DFT results

trigonal K2GeF6 by r2SCAN+rVV10 -> net magnetic moment 0.00 μB/atom
orthorhombic CaLaGe3 (Fmmm) by DFT (r2SCAN) -> net magnetic moment 0.00 μB/atom
orthorhombic Ni5RuPt4 (Cmmm) by DFT (r2SCAN) -> net magnetic moment 0.81 μB/atom
Ba4W3O12 (R-3m) by r2SCAN+rVV10 -> net magnetic moment 0.00 μB/atom
rhombohedral In2Ti4N3 (R-3m) by DFT (r2SCAN) -> net magnetic moment 0.00 μB/atom
Hf9Si8N16 (P-31m) by DFT (r2SCAN) -> net magnetic moment 0.00 μB/atom
tetragonal SrAl2ThO6 (P4/mmm) by DFT (r2SCAN) -> net magnetic moment 0.00 μB/atom
rocksalt BaO (Fm-3m) by DFT-LDA -> net magnetic moment 0.00 μB/atom
rhombohedral GeAs2Te4 (R-3m) by HSE06+D3 -> net magnetic moment 0.00 μB/atom
tetragonal Zn2GeO4 (P4122) by r2SCAN+rVV10 -> net magnetic moment 0.00 μB/atom
orthorhombic Y3AuO6 (Cmmm) by DFT (PBEsol) -> net magnetic moment 0.00 μB/atom
CaCu5-type YCo5 by DFT (r2SCAN) -> net magnetic moment 1.32 μB/atom; vs experimental value: saturation moment per atom 1.37 μB (CaCu5 type, 1.4 K)
orthorhombic La2SiSb (Cmcm) by DFT (r2SCAN) -> net magnetic moment 0.00 μB/atom
monoclinic Sc2Zr4GeSe12 (C2/m) by DFT (r2SCAN) -> net magnetic moment 0.00 μB/atom
orthorhombic LuAlO3 by PBE0 -> net magnetic moment 0.00 μB/atom
orthorhombic HfV2O4(OH)2 (Pnma) by r2SCAN+U -> net magnetic moment 0.36 μB/atom
orthorhombic Lu2Mg3O6 (Cmc21) by DFT (r2SCAN) -> net magnetic moment 0.00 μB/atom
PbIn15O24 (R-3) by hybrid DFT (HSE06) -> net magnetic moment 0.00 μB/atom
tetragonal TaW2Ir (P4/nmm) by DFT (r2SCAN) -> net magnetic moment 0.00 μB/atom
TiTa2C2 (R-3m) by DFT (r2SCAN) -> net magnetic moment 0.00 μB/atom
ScHf2TaC4 (P4/mmm) by DFT (r2SCAN) -> net magnetic moment 0.00 μB/atom
triclinic HfTe8Cl6 (P-1) by r2SCAN+rVV10 -> net magnetic moment 0.00 μB/atom
AcZr2N3 (P-3m1) by DFT (r2SCAN) -> net magnetic moment 0.00 μB/atom
tetragonal Na4Rh2As4F (P4/mnc) by r2SCAN+rVV10 -> net magnetic moment 0.00 μB/atom